S-doped 2H-WSe$_2$ (P63/mmc) with 1% of Se sites substituted (3.2×10²⁰ cm⁻³), bulk layered material, neutral dopants in a periodic supercell, r2SCAN+rVV10 lattice constants of the pristine host by r2SCAN+rVV10 (remark: not checked against measurements) -> mean linear strain ε$_{lin}$ if the fixed-cell constraint were released -0.037 %, stress-free strain along c -0.026 %, lattice strain perpendicular to the c axis upon cell relaxation -0.042 %, linear lattice strain per unit dopant concentration -1.14 Å3, calculated lattice-strain component of ΔE$_g$ upon doping -0.001 eV
F-43m AlSb containing 5.4×10²⁰ cm⁻³ of Ge_Sb defects (3.12% of Sb sites), periodic neutral dopants, pristine r2SCAN+rVV10 cell by r²SCAN (remark: not checked against measurements) -> mean linear strain ε$_{lin}$ if the fixed-cell constraint were released -0.220 %, linear lattice strain per unit dopant concentration -4.11 Å3, calculated lattice-strain component of ΔE$_g$ upon doping -0.009 eV
MgZnO$_2$ (Pmc21) with Ce replacing 12.5% of the Zn atoms, i.e. 2.6×10²¹ Ce atoms per cm³, ordered alloy supercell, periodic charge-neutral doping, pristine r2SCAN lattice constants by r²SCAN (remark: not checked against measurements) -> mean linear strain ε$_{lin}$ if the fixed-cell constraint were released 1.542 %, free-cell lattice strain along a 1.299 %, strain along the b axis on full cell relaxation 2.145 %, stress-free strain along c 1.181 %, linear lattice strain per unit dopant concentration 5.82 Å3, calculated lattice-strain component of ΔE$_g$ upon doping -0.150 eV
rutile GeO2 (P42/mnm) with Si on 4.17% of the Ge sites (1.5×10²¹ cm⁻³), periodic array of neutral dopants, at the undoped r2SCAN lattice by r²SCAN (remark: not checked against measurements) -> mean linear strain ε$_{lin}$ if the fixed-cell constraint were released -0.234 %, stress-free strain along c -0.294 %, lattice strain perpendicular to the c axis upon cell relaxation -0.204 %, linear lattice strain per unit dopant concentration -1.57 Å3, calculated lattice-strain component of ΔE$_g$ upon doping 0.101 eV
β-Ga$_2$O$_3$ (space group C2/m) doped with 6.3×10²⁰ cm⁻³ Se substituting for 1.11% of the O, periodic array of neutral dopants, site beside 3 Ga (1 of them tetrahedral), at the undoped r2SCAN lattice by r²SCAN (remark: not checked against measurements) -> mean linear strain ε$_{lin}$ if the fixed-cell constraint were released 0.326 %, free-cell lattice strain along a 0.147 %, strain along the b axis on full cell relaxation 0.306 %, relaxed-cell strain normal to the ab plane 0.526 %, linear lattice strain per unit dopant concentration 5.14 Å3, calculated lattice-strain component of ΔE$_g$ upon doping -0.079 eV
SiGe:Be (F-43m, [Be] = 1.5×10²¹ cm⁻³, 6.25% of the Si sublattice), ordered alloy supercell, periodic charge-neutral doping, pristine r2SCAN lattice constants by r²SCAN (remark: not checked against measurements) -> mean linear strain ε$_{lin}$ if the fixed-cell constraint were released -0.357 %, linear lattice strain per unit dopant concentration -2.44 Å3, calculated lattice-strain component of ΔE$_g$ upon doping -0.016 eV
BAs:Sn (F-43m, [Sn] = 2.3×10²¹ cm⁻³, 6.25% of the B sublattice), periodically repeated neutral dopants, lattice constants fixed at the undoped r2SCAN values by r²SCAN (remark: not checked against measurements) -> mean linear strain ε$_{lin}$ if the fixed-cell constraint were released 1.857 %, linear lattice strain per unit dopant concentration 8.14 Å3, calculated lattice-strain component of ΔE$_g$ upon doping 0.058 eV
ZnTe:Al (F-43m, [Al] = 1.1×10²¹ cm⁻³, 6.25% of the Zn sublattice), periodic neutral dopants, pristine r2SCAN+rVV10 cell by r²SCAN (remark: not checked against measurements; rough, as the carriers share unlike valleys) -> mean linear strain ε$_{lin}$ if the fixed-cell constraint were released 0.415 %, linear lattice strain per unit dopant concentration 3.73 Å3, calculated lattice-strain component of ΔE$_g$ upon doping -0.064 eV
4H-SiC (P63mc) with Tl on 1.56% of the C sites (7.6×10²⁰ cm⁻³), periodic array of neutral dopants, site beside 4 Si (hexagonal), at the undoped r2SCAN lattice, site symmetry 3m by r²SCAN (remark: not checked against measurements; another form is close in energy, and other methods may prefer it) -> mean linear strain ε$_{lin}$ if the fixed-cell constraint were released 0.591 %, stress-free strain along c 0.701 %, lattice strain perpendicular to the c axis upon cell relaxation 0.536 %, linear lattice strain per unit dopant concentration 7.82 Å3, calculated lattice-strain component of ΔE$_g$ upon doping -0.007 eV
Si-doped Zn$_2$SnO$_4$ (P$_{4122}$), 12.5% Si_Sn, 1.5×10²¹ cm⁻³, periodically repeated neutral dopants, lattice constants fixed at the undoped r2SCAN values by r²SCAN (remark: not checked against measurements) -> mean linear strain ε$_{lin}$ if the fixed-cell constraint were released -0.700 %, stress-free strain along c -0.762 %, lattice strain perpendicular to the c axis upon cell relaxation -0.669 %, linear lattice strain per unit dopant concentration -4.53 Å3, calculated lattice-strain component of ΔE$_g$ upon doping 0.089 eV
V-doped InGaZnO$_4$ (R3m, 11.1% of Zn sites substituted, 1.4×10²¹ cm⁻³), Ga and Zn ordered into distinct layers, neutral dopants in a periodic supercell, r2SCAN lattice constants of the pristine crystal by r²SCAN (remark: not checked against measurements) -> mean linear strain ε$_{lin}$ if the fixed-cell constraint were released 0.208 %, stress-free strain along c 0.044 %, lattice strain perpendicular to the c axis upon cell relaxation 0.290 %, linear lattice strain per unit dopant concentration 1.53 Å3, calculated lattice-strain component of ΔE$_g$ upon doping -0.020 eV
Zn2SnO4 (P4122) with W on 12.5% of the Zn sites (3.1×10²¹ cm⁻³), periodic array of neutral dopants, site beside 6 O, at the undoped r2SCAN lattice, site symmetry 2 by r²SCAN (remark: not checked against measurements) -> mean linear strain ε$_{lin}$ if the fixed-cell constraint were released 1.123 %, stress-free strain along c 1.264 %, lattice strain perpendicular to the c axis upon cell relaxation 1.053 %, linear lattice strain per unit dopant concentration 3.64 Å3, calculated lattice-strain component of ΔE$_g$ upon doping -0.144 eV
Cd-doped 4H-SiC (P6₃mc, 3.0×10²¹ cm⁻³, 6.25% of Si sites substituted), periodic neutral doping, h-site next to 4 C atoms, host r2SCAN lattice, site symmetry 3m by r²SCAN (remark: not checked against measurements; another form is close in energy, and other methods may prefer it) -> mean linear strain ε$_{lin}$ if the fixed-cell constraint were released 1.003 %, stress-free strain along c 1.674 %, lattice strain perpendicular to the c axis upon cell relaxation 0.668 %, linear lattice strain per unit dopant concentration 3.32 Å3, calculated lattice-strain component of ΔE$_g$ upon doping -0.049 eV
cubic SrTiO3 (Pm-3m) with Nb on 12.5% of the Ti sites (2.1×10²¹ cm⁻³), periodic array of neutral dopants, at the undoped r2SCAN lattice by r²SCAN (remark: not checked against measurements; forms that distort the whole host were lower) -> mean linear strain ε$_{lin}$ if the fixed-cell constraint were released 0.444 %, linear lattice strain per unit dopant concentration 2.12 Å3, calculated lattice-strain component of ΔE$_g$ upon doping -0.030 eV
γ-InSe (R3m) with Cl on 6.25% of the Se sites (1.1×10²¹ cm⁻³), bulk layered crystal, periodic array of neutral dopants, site beside 3 In (in its layer's upper half, along z), at the undoped r2SCAN+rVV10 lattice by r2SCAN+rVV10 (remark: not checked against measurements; rough, as the carriers share unlike valleys) -> mean linear strain ε$_{lin}$ if the fixed-cell constraint were released 0.039 %, stress-free strain along c 0.020 %, lattice strain perpendicular to the c axis upon cell relaxation 0.049 %, linear lattice strain per unit dopant concentration 0.37 Å3, calculated lattice-strain component of ΔE$_g$ upon doping -0.006 eV
diamond (Fd-3m) with Te on 0.781% of the C sites (1.4×10²¹ cm⁻³), periodic array of neutral dopants, at the undoped r2SCAN lattice, site symmetry 3m by r²SCAN (remark: another form is close in energy, and other methods may prefer it) -> mean linear strain ε$_{lin}$ if the fixed-cell constraint were released 0.899 %, linear lattice strain per unit dopant concentration 6.49 Å3